Simulation summary

crystal  symmetry  system  method  minimum optical phonon frequency ω_min at the Γ point (imaginary modes negative) [cm^-1]
CoSrO6Br  No. 149  in the SrCoO6I lattice  PBEsol  113.1
MgPt5  No. 123  in the Pt5Ag lattice  r2SCAN  42.72